LaIn₂BiTe₂S₂ (space group P2/m) / r2SCAN+SOC / average volume per atom 32.0 Å^3/atom
RbGaH₄ (space group F4̄3m), biaxially strained by +1% in the (111) plane / DFT (r2SCAN) (remark: without LO-TO splitting) / highest phonon wavenumber at q = 0 (without LO–TO splitting) 1867 cm⁻¹